- an α-In2Se3-type monolayer of In2Se2Te (Se-In-Te-In-Se from the bottom), uniform polarization reversal at fixed lattice: PBEsol (remark: not checked against measurements; rough, as the gap is nearly or fully closed; the gap closes away from the polar form, so it's sensitive to the k-mesh) switching barrier 9.75 meV per 5-atom cell
- Al2O3 (monolayer, structure type α-In2Se3), uniform polarization reversal at fixed lattice: PBEsol (remark: not checked against measurements) switching barrier 57.99 meV per 5-atom cell